Calculated properties

## an S vacancy with added F near the interface of amorphous HfO2 on monolayer WS2, 1.5 Å into the monolayer WS2 from interface 1
HSE06+D3(BJ) results
remark: one site in one model; includes a wider rearrangement of the stack; its depth differs with its charge; this method missed its lab check
thermodynamic charge transition level ε(0/-2) relative to the valence band maximum of monolayer WS2: 1.78 eV